First-principles data

With r²SCAN+rVV10, we obtain for orthorhombic silicon diselenide (space group Ibam) (-0.5% biaxial strain in the (100) plane) an average electron effective mass of 0.66 m0.

With AM05, we obtain for YSc2InN4 (space group Pmm2) (+2% biaxial strain in the (001) plane) an average electron effective mass of 0.26 m0.